{"formula": "bare Ru(0001) slab", "case": "surface Ru atom (bonded to 9 Ru, and to N of the adsorbate; level with the adsorbate-free surface's top heavy atom; one of 2 alike) beside the adsorbed product of the step NMe2* → MeN=CH2* + H* (earlier: NMe2 is adsorbed alone), surface coverage 0.99 nm⁻²", "xc": "PBEsol ΔSCF on r²SCAN+rVV10 geometries", "remark": "its lab check passed, but had no case like this; the product may have lower forms", "Ru 3d5/2 BE (vs. EF, one-point calibration to experiment) [eV]": 279.84, "Ru 3d5/2 binding energy shift relative to the substrate peak [eV]": -0.15}
{"formula": "bare RuAl(110)", "case": "surface Ru atom (bonded to 6 Al and 4 Ru, and to Si and Cl of the adsorbate; 0.2 Å above the adsorbate-free surface's top heavy atom; one of 2 alike) beside reacted SiMe2Cl2 (split into C2H6Si (on Ru) and 2 × Cl (on Al and Ru)), coverage 1.00 per nm²", "xc": "PBEsol ΔSCF on r²SCAN+rVV10 geometries", "remark": "its lab check passed, but had no case like this; its calibration, in a metal, may not carry over; other products may be lower", "Ru 3d5/2 BE (vs. EF, one-point calibration to experiment) [eV]": 278.95}
{"formula": "Si(100)-(2×1) with two Cl atoms per dimer, one at each end", "case": "Ru atom (in O4Ru; bonded to 4 O, and to Si of the surface) of reacted RuO4 (split into Ru (on Si) and 4 × O (on Si)), surface coverage 0.85 nm⁻²", "xc": "HSE06 ΔSCF on r²SCAN+rVV10 geometries", "remark": "its lab check passed, but had no case like this; its calibration, in a metal, may not carry over; other products may be lower; less sure, as electrons probably drifted into a level that the hole pulls down; less sure for a transition metal in a compound", "Ru 3d5/2 core ionization energy (relative to the vacuum level of the surface with no adsorbate, calibrated using one experimental peak) [eV]": 284.38}